## K2Cu2VTe4 (space group C222)
r2SCAN+rVV10 results
states at Fermi level with spin-orbit coupling: 0.29 per eV per atom

## MgSb2F12 (space group C2, no. 5)
r2SCAN+rVV10 results
elastic constant (C46): -3.0 GPa

## K2Hg2TeO6 (space group C2/m, no. 12)
r2SCAN meta-GGA results
energy above hull: 37 meV/atom
cohesive energy: 3.10 eV/atom
density: 6.44 g/cm³
formation energy with spin-orbit coupling: -1.090 eV/atom

## Sr7V4Te12O41 (space group P-1, no. 2)
r2SCAN shifted to the HSE06 gap results
refractive index at long wavelengths: 2.00
electronic permittivity: 3.98
refractive index at 589 nm: 2.05
birefringence at long wavelengths: 0.084
birefringence at 589 nm: 0.095
Abbe number: 24

## HfNi4As2 (space group P42/mnm, no. 136)
r2SCAN meta-GGA results
field gradient Vzz (Hf): -6.60 ×10²¹ V/m²
field gradient's asymmetry (Hf): 0.37
quadrupole coupling size (Hf): 538 MHz
highest NQR line (Hf): 114 MHz
field gradient Vzz (Ni): -1.92 ×10²¹ V/m²
field gradient's asymmetry (Ni): 0.75

## Ag5Zn2Al4 (space group C2/m, no. 12)
r2SCAN meta-GGA results
electrons per atom (filled shells, Ag 4d): 9.8
band centre from the Fermi level (filled shells, Ag 4d): -5.53 eV
electrons per atom (filled shells, Zn 3d): 10
band centre from the Fermi level (filled shells, Zn 3d): -8.00 eV
electrons per atom (filled shells, Al 3p): 2.6
band centre from the Fermi level (filled shells, Al 3p): -3.84 eV

## Fr2PuO4 (space group I4/mmm, no. 139)
r2SCAN meta-GGA results
volume: 21.5 Å³/atom

## K2Nd(NO3)5·2H2O (space group Fdd2)
r2SCAN meta-GGA results
mean Bader basin volume (K): 20.4 Å³
mean Bader basin volume (Nd): 15.5 Å³
mean Bader basin volume (N): 5.8 Å³
mean Bader basin volume (H): 1.9 Å³
mean Bader basin volume (O): 15.4 Å³

## KOsH2Cl8 (space group P-1, no. 2)
r2SCAN+rVV10 shifted to the HSE06 gap results
refractive index at 589 nm (at 49° from b): 2.16
refractive index at 589 nm (at 41° from c): 2.24
refractive index at 589 nm (at 15° from a): 2.38

## La2MgRh2 (space group P4/mbm, no. 127)
r2SCAN meta-GGA results
unscreened plasma energy of free electrons: 2.30 eV
least unscreened plasma energy over polarisations: 1.63 eV
lowest plasmon: 10.85 eV
plasmonic quality −ε1/ε2 at 633 nm: 0.03
sunlight absorbed by an opaque piece: 41 %
daylight through a 10 nm film: 20 %

## Ca2Zn2Sn3 (space group Cmcm, no. 63)
r2SCAN meta-GGA results
plasma frequency: 3.01 eV
rms Fermi velocity: 5.66 ×10⁵ m/s
resistivity times mean free path: 35.4 ×10⁻¹⁶ Ω m²
lowest plasma frequency: 1.95 eV
highest plasma frequency: 3.86 eV
resistivity times mean free path along best axis: 22.9 ×10⁻¹⁶ Ω m²

## La2CuAl2 (space group C2/m, no. 12)
r2SCAN meta-GGA results
mean Bader charge (La): 1.09 e
mean Bader charge (Cu): -1.39 e
mean Bader charge (Al): -0.40 e

## ordered HgSe0.5S0.5 (space group I-42d, no. 122)
r2SCAN+rVV10 results
absorption of a small sphere in water (400 to 700 nm): 11 μm²/μm³
absorption of a small sphere in water (700 to 1350 nm): 3.3 μm²/μm³

## Ti2PdCu (space group P4/mmm, no. 123)
r2SCAN meta-GGA results
unscreened plasma energy of free electrons: 5.18 eV
least unscreened plasma energy over polarisations: 5.10 eV
lowest plasmon: 12.85 eV
plasmonic quality −ε1/ε2 at 633 nm: 0.32
sunlight absorbed by an opaque piece: 37 %
daylight through a 10 nm film: 32 %

## InIrO4 (space group P21/c, no. 14)
HSE06 hybrid DFT results
computed least direct gap: 1.34 eV

## CaLaPd5Sn2 (space group P4/mmm)
r2SCAN meta-GGA results
resistivity times mean free path along worst axis: 25.3 ×10⁻¹⁶ Ω m²